{"compound": "Mg at the fcc Ir Σ5 (310)[001] symmetric tilt GB", "system": "Ir substitutional site, 0.6 Å off the boundary plane, 1 solute/0.94 nm²", "method": "r²SCAN", "remark": "this method missed its lab check", "segregation energy from a substitutional site in bulk Ir (negative if bound) [eV]": 0.29}